Calculated properties

| formula | symmetry | case | method | result |
|---|---|---|---|---|
| ZrMoWO$_8$ (zirconium molybdenum tungsten oxide) | Cm | at 3 GPa | GW (G₀W₀@PBE) | calculated VBM–CBM gap 4.59 eV |
| BaAl$_2$HfO$_6$ (barium aluminum hafnium oxide) | R$\bar{3}$ | - | LC-ωPBE | volume per atom 14.2 Å3/atom |
| CaSbAsO$_6$ | P$\bar{3}$1m | - | DFT-HSE06 | calculated VBM–CBM gap 4.75 eV |
| Li-Mg-Ni-Ag compound Li$_7$Mg$_5$Ni$_4$Ag$_2$ | Cm | (001) in-plane biaxial strain of +0.5% | PET-OMAD-S (machine-learned potential) | strain energy 0.237 meV atom⁻¹; mean in-plane stress (negative in compression) 0.511 GPa |
| Na-Be-Bi compound NaBeBi | P4/nmm | - | WC | calculated VBM–CBM gap 0.39 eV |
| Pd-In compound Pd$_3$In | Pm$\bar{3}$m | (110) in-plane biaxial strain of +2.4% | DFT-r2SCAN | crystal density 10.94 g/cc; average nearest-neighbor distance 2.769 angstrom; shortest Pd nearest-neighbour distance 2.769 angstrom; maximum distance from Pd to its first-shell neighbors 2.900 angstrom; out-of-plane strain normal to (110) -2.240 % |
| NbTaGe (niobium tantalum germanide) | I4/mmm | - | DFT-r2SCAN | volume per atom 17.3 Å3/atom |
| Hf3In | P63/mmc | - | DFT-PBEsol | volume per atom 21.0 Å3/atom |